RhSi (P213), Vac_Rh by r2SCAN + dilute-defect thermodynamics with r2SCAN vibrations (remark: this method missed its lab check on diffusion in compounds) → log10 of the equilibrium concentration per lattice site at 400 °C (stoichiometric crystal) -7.9, log10 of the equilibrium concentration per lattice site at 400 °C (0.2 at.% excess Rh) -13.2, log10 of the equilibrium concentration per lattice site at 400 °C (0.2 at.% excess Si) -2.4
Al4Ca (I4/mmm), Vac_Al, Wyckoff site with 4 equivalent positions per conventional cell, point symmetry 4mm by PBEsol + dilute-defect thermodynamics with r2SCAN vibrations (remark: the same calculation in r2SCAN missed its lab check on diffusion in compounds) → log10 of the equilibrium concentration per lattice site at 400 °C (stoichiometric crystal) -4.9, log10 of the equilibrium concentration per lattice site at 400 °C (0.2 at.% excess Al) -5.3, log10 of the equilibrium concentration per lattice site at 400 °C (0.2 at.% excess Ca) -2.7
Zr3Al (Pm-3m), Vac_Al by PBEsol + dilute-defect thermodynamics with r2SCAN vibrations (remark: the same calculation in r2SCAN missed its lab check on diffusion in compounds) → log10 of the equilibrium concentration per lattice site at 400 °C (stoichiometric crystal) -17.3, log10 of the equilibrium concentration per lattice site at 400 °C (0.2 at.% excess Al) -19.6, log10 of the equilibrium concentration per lattice site at 400 °C (0.2 at.% excess Zr) -14.9
Al3Sc (Pm-3m), antisite–interstitial pair (Sc_Al + Al_i), minimum-energy arrangement from the configurations searched by r2SCAN + dilute-defect thermodynamics with r2SCAN vibrations (remark: not checked against measurements) → log10 of the equilibrium concentration per lattice site at 400 °C (stoichiometric crystal) -28.0, log10 of the equilibrium concentration per lattice site at 400 °C (0.2 at.% excess Al) -35.2, log10 of the equilibrium concentration per lattice site at 400 °C (0.2 at.% excess Sc) -21.2
Mo3Al (Pm-3n), Mo_i, in an interstitial hole (non-split), lowest formation energy among the sites found by PBEsol + dilute-defect thermodynamics with r2SCAN vibrations (remark: not checked against measurements) → log10 of the equilibrium concentration per lattice site at 400 °C (stoichiometric crystal) -51.5, log10 of the equilibrium concentration per lattice site at 400 °C (0.2 at.% excess Al) -53.2, log10 of the equilibrium concentration per lattice site at 400 °C (0.2 at.% excess Mo) -49.9
OsAl (Pm-3m), Al_Os by r2SCAN + dilute-defect thermodynamics with r2SCAN vibrations (remark: not checked against measurements; uses lower magnetic states in which it wasn't relaxed) → log10 of the equilibrium concentration per lattice site at 400 °C (stoichiometric crystal) -6.5, log10 of the equilibrium concentration per lattice site at 400 °C (0.2 at.% excess Al) -2.7, log10 of the equilibrium concentration per lattice site at 400 °C (0.2 at.% excess Os) -10.2
Al2Lu (Fd-3m), Al_i, in an interstitial hole (non-split), lowest formation energy among the sites found by r2SCAN + dilute-defect thermodynamics with r2SCAN vibrations (remark: not checked against measurements) → log10 of the equilibrium concentration per lattice site at 400 °C (stoichiometric crystal) -28.1, log10 of the equilibrium concentration per lattice site at 400 °C (0.2 at.% excess Al) -25.1, log10 of the equilibrium concentration per lattice site at 400 °C (0.2 at.% excess Lu) -31.1
Al5Mo (R-3c), Al_i, Al-Al dumbbell interstitial at an Al site, most stable configuration found by r2SCAN + dilute-defect thermodynamics with r2SCAN vibrations (remark: not checked against measurements) → log10 of the equilibrium concentration per lattice site at 400 °C (stoichiometric crystal) -31.6, log10 of the equilibrium concentration per lattice site at 400 °C (0.2 at.% excess Al) -30.9, log10 of the equilibrium concentration per lattice site at 400 °C (0.2 at.% excess Mo) -33.8